We ran r2SCAN meta-GGA on NiMgKO₆I [P312] (under biaxial strain of +1.2% in the (0001) plane) and found that its electron effective mass m* is 0.69 m_0. When soda ash (Na₂CO₃) [C2/m] (under biaxial strain of +3.6% in the (100) plane) is calculated with DFT (PBE), the electron effective mass m* is 0.61 m_0. When Na₂Rb₂PBr [P4mm] is calculated with DFT (PBE) (remark: doubtful: the gap is so narrow that the bands may be inverted), the electron effective mass m* is 0.11 m_0. We ran DFT (PBEsol) on CsSb₄F₁₃ [I-4] and found that its electron effective mass m* is 1.83 m_0.